DFT results

[PBEsol ΔSCF on r2SCAN geometries] gallium arsenide (GaAs), Sn substituting for Ga adjacent to C substituting for As, charge 0, atom: Sn with 1 C at 2.21 Å and 3 As at 2.64 Å, part of the defect (remark: such values missed their lab check, which had only other elements; one k-point can split like atoms by about 0.3 eV): Sn 3d XPS chemical shift vs. Sn on the Ga site (q = +1) = -0.25 eV
[r2SCAN ΔSCF] gallium nitride (GaN), Sn substituting for Ga adjacent to Li substituting for Ga, charge -1, atom: Sn with 4 N at 1.99 to 2.09 Å, part of the defect (remark: such values missed their lab check, which had only other elements): Sn 3d XPS chemical shift vs. Sn on the Ga site (q = +1) = -0.95 eV, initial-state Sn 3d binding-energy shift with respect to the Sn_Ga defect with charge +1 = -0.96 eV, final-state component of the Sn 3d CLS (vs. Sn_Ga with q = +1) = 0.01 eV